{"compound": "Cd2SnGeAs4", "space_group": "I-4", "system": "(100) surface, 15.1 Å film", "method": "HSE", "calculated electronic band gap [eV]": 1.12}
{"compound": "MgSiO3 post-perovskite", "space_group": "Cmcm", "method": "HISS", "calculated electronic band gap [eV]": 8.43, "experiment": "MgSiO3 (enstatite, Pbca): band gap = 8.8 eV (300 K, normal-incidence specular reflectance)"}
{"compound": "monoclinic Sb6Se4Te5", "space_group": "C2/m", "system": "two-dimensional (2D) nanosheet, 1L nanosheet", "method": "HISS", "calculated electronic band gap [eV]": 0.83}
{"compound": "orthorhombic LaLuO2Bi2S4", "space_group": "Imma", "method": "r²SCAN+D3(BJ)", "calculated electronic band gap [eV]": 0.98}